Simulation summary

HSE06@PBE run on (11-20) MgCd2SeTe2 surface (space group P3m1), 4.5 Å thick film finished: calculated band gap = 2.97 eV
DFT-HSE06 run on ordered Ta0.5Nb0.5TiO4 (space group Pmmm) finished: calculated band gap = 0.00 eV
BLYP run on TaC (tantalum carbide), (001) slab, ~11 Å thick, outermost Ta replaced by Zr finished: calculated band gap = 0.00 eV
DFT-r2SCAN run on B20 iron monosilicide finished: calculated band gap = 0.32 eV [measured: band gap = 0.06 eV (ε, B20)]